Simulation summary

According to r²SCAN, the yttrium gallium oxide Y$_3$GaO [Pm-3m] has an average volume per atom of 20.6 Å^3/atom.
According to r²SCAN, the lanthanum copper magnesium selenide LaCuMg$_2$Se$_4$ [Cmcm] has an average volume per atom of 22.1 Å^3/atom.